Crystal; Space group; Case; Method; Remark; Formation energy [eV]
HfSc₆MgN₈; C2/m; V(Sc)⁰ center (site 1 of 3), 48-atom cell, from the pure elements; optB88-vdW; doubtful: it includes the strain energy of another functional's geometry; 9.2
Y2AuIn8; P4/mmm; neutral In vacancy (site 1 of 3), 33-atom cell, from the pure elements; r²SCAN+D3(BJ)-ATM; doubtful; 0.9
RhIrMnHf; F4̄3m; Mn(Rh)⁰ center, 32-atom cell, from the pure elements; r2SCAN; -; 1.7
ordered CdS₀.₄Se₀.₆; C2; Oᵢ⁰ center, 40-atom cell, from the pure elements; MACE-MPA-0 (machine-learned potential); -; -0.2